HSE gives neutral antisite Na on the In sublattice (site 1 of 2) in BiIn<sub>2</sub>NaI<sub>6</sub> [R3, #146] (30-atom cell, from the pure elements) a formation energy of -1.67 eV.